DFT results

Crystal, Case, Method, Remark, Hf 4f7/2 CLS relative to the substrate component [eV]
pristine (001) facet of m-HfO2, "surface Hf atom (bonded to 4 O, and to 2 Cl of the adsorbate; 0.8 Å below the adsorbate-free surface's top heavy atom) beside reacted TaCl5 (split into Cl4Ta (on Hf and O) and Cl (on Hf)), surface coverage 0.95 nm⁻²", HSE06 ΔSCF on r²SCAN+rVV10 geometries, "its lab check passed, but had no case like this; the surface is metastable, as it has a lower form; other products may be lower; less sure for a transition metal in a compound", 0.26